Computed values

| Formula | Space group | Functional | Result |
|---|---|---|---|
| hexagonal close-packed Ni | - | r2SCAN | imaginary part of the interband dielectric function at 0.5 eV 39; imaginary part of the interband dielectric function at 0.75 eV 29; imaginary part of the interband dielectric function at 1 eV 30; imaginary part of the interband dielectric function at 1.25 eV 43; imaginary part of the interband dielectric function at 1.5 eV 35; imaginary part of the interband dielectric function at 2 eV 20 |
| orthorhombic Ca2CdBiP | Cmc21 | HSE06 | calculated bandgap energy 0.92 eV |
| orthorhombic CaCo2GeC | Cmcm | r2SCAN | reflectance (λ = 450 nm) 48 %; reflectance (λ = 550 nm) 52 %; reflectance (λ = 633 nm) 51 %; reflectance (λ = 650 nm) 50 % |
| tetragonal U2Cu4As5 | I4/mmm | r2SCAN | largest on-site spin moment (sphere-integrated) 2.26 Bohr magnetons |
| LaSc3Ag2 | P4/mmm | r2SCAN | mean net atomic charge of La from Bader analysis -0.22 e; mean net atomic charge of Sc from Bader analysis 1.20 e; mean net atomic charge of Ag from Bader analysis -1.68 e |
| monoclinic La8CuSi2 | C2/m | r2SCAN | mean net atomic charge of La from Bader analysis 0.69 e; mean net atomic charge of Cu from Bader analysis -1.68 e; mean net atomic charge of Si from Bader analysis -1.93 e |
| FePdIrO6 | P-31c | r2SCAN+U | Bader volume averaged over Fe sites 7.0 Å³; Bader volume averaged over Pd sites 11.8 Å³; Bader volume averaged over Ir sites 10.9 Å³; Bader volume averaged over O sites 10.7 Å³ |
| orthorhombic La4SnGeO | Cmcm | r2SCAN | electron occupation of the 5p subshell per tin atom 3.1; tin 5p band centre (filled states only, Fermi level at zero) -1.59 eV; electron occupation of the 4s subshell per germanium atom 1.4; germanium 4s band centre (filled states only, Fermi level at zero) -7.74 eV; electron occupation of the 4p subshell per germanium atom 3.1; germanium 4p band centre (filled states only, Fermi level at zero) -1.57 eV |